DFT results

- IrSiS [Pc]: r²SCAN+rVV10 energy of formation -0.69 eV per atom
- RhCaGe [P4/nmm]: r2SCAN meta-GGA energy of formation -0.82 eV per atom
- Rh6MgP4 [P-6m2]: DFT (PBE) energy of formation -0.75 eV per atom
- TaZrC2 [R-3m]: r2SCAN meta-GGA energy of formation -0.90 eV per atom
- strontium zinc oxysulfide [P63mc]: r2SCAN meta-GGA energy of formation -2.06 eV per atom
- antiperovskite PbSr3O [Pm-3m]: DFT (PBE) energy of formation -1.45 eV per atom
- NiCrF6 [R-3]: DFT (PBE) energy of formation -2.19 eV per atom
- BiCaCs [P4/nmm]: HSEsol energy of formation -0.86 eV per atom